r2SCAN+rVV10 gives Ag3SiTe3 (space group P-3) a formation energy per atom of -0.03 eV per atom. HSE06 predicts that ordered BeSe0.5S0.5 (space group R3m) has a formation energy per atom of -1.05 eV per atom. r2SCAN predicts that Mg3Mn2Ti5N10 (space group P-1) has a formation energy per atom of -1.42 eV per atom. r2SCAN predicts that V3AuC2 (space group P63/mmc) (non-spin-polarized) has a formation energy per atom of -0.49 eV per atom.